Calculated properties

Compound	Symmetry	System	Method	Remark	Result	experiment
Bi2S3	P21/c, no. 14	-	r²SCAN	doubtful: it includes the strain energy of another functional's geometry	E_form -0.33 eV per atom	Bi2S3 (orthorhombic, Pnma): formation enthalpy = -143.1 kJ/mol (298 K)
Co2In2SbSn	R3m, no. 160	-	MACE-MPA-0 (machine-learned potential)	-	B0 85 GPa	-
As3CsCu2Mg2	Pmmm, no. 47	-	TASK	-	N(E) within ~0.2 eV of EF 0.451 states/eV per atom	-
AsCdSbSn	Cc, no. 9	under uniaxial strain of +2% in the [001] direction, other dimensions fixed	optPBE-vdW	-	E_strained − E_unstrained 2.533 meV atom⁻¹; longitudinal stress in uniaxial tension (+) or compression (−) 1.318 GPa	-